Q: What does DFT-r2SCAN give for Lu3YN4 (space group P6_3/mmc, no. 194)?
A: The mass density is 8.71 g cm⁻³, the E_hull (compound itself excluded from the hull) is 118 meV per atom and the atomization energy per atom is 6.46 eV/atom.

Q: What does r²SCAN+rVV10 give for TiNb3Se6 (space group P6_322, no. 182)?
A: The computed VBM–CBM gap is 0.0 eV.